{"formula": "TiN(111)–orthorhombic Hf0.5Zr0.5O2–TiN(111) sandwich structure with its oxygen content raised by 5.6 atoms/nm²", "case": "Zr atom (bonded to 8 O at 2.01 to 2.44 Å; bonded to the added O; 2.8 Å into the orthorhombic Hf0.5Zr0.5O2 from the electrode's outer plane that the polarization points away from) at interstitial O (1.5 Å into the orthorhombic Hf0.5Zr0.5O2 from the electrode's outer plane that the polarization points away from) in a stack", "xc": "r²SCAN ΔSCF", "remark": "atoms' shifts narrowly missed their lab check; one small model of the interface; the oxide has a head-to-head domain wall; includes a wider rearrangement of the stack; atoms move off their sites; a final state screened by an electron from the metal, up to 1 eV under the poorly screened one; the oxide's binding energies are probably too high", "ΔEB(Zr 3d) relative to ZrF4 vapor (solid referred to the Fermi level, vapor to the vacuum level) [eV]": -9.23}